First-principles data

compound, space group, functional, remark, result
La2NiAg2, C2/m, DFT-r2SCAN, -, electronic density of states at the Fermi level N(EF) 0.57 per eV per atom
SmN, Fm-3m, r2SCAN shifted to the HSE06 gap, 4f levels left out, n∞ 3.44; electronic dielectric constant 11.8; index of refraction n for 589 nm light 2.76; direct-transition absorption onset at α = 1 × 10⁴ cm⁻¹ 0.88 eV; calculated onset energy in excess of the band gap Eg 0.23 eV; direct-transition absorption onset at α = 10 × 10⁴ cm⁻¹ 0.97 eV
NiMn2Se5, Cmcm, r2SCAN+rVV10, -, volume 20.8 Å³/atom
MnRh4Zn3, Pmmm, DFT-r2SCAN, -, elastic constant C11 259 GPa; elastic constant C12 160 GPa; elastic constant C13 155 GPa; elastic constant C22 321 GPa; elastic constant C23 98.2 GPa; elastic constant C33 316 GPa